Calculated properties

1. interstitial H atom near the interface of a GeO$_2$ layer on Ge(110), 1.8 Å inside a-GeO$_2$ from interface 2, O coordination number 1 (q = +1) and 1 (q = -1): HSE (remark: one site in one model; shallow levels aren't counted; its depth differs with its charge) stable charge across the gap of Ge 1 e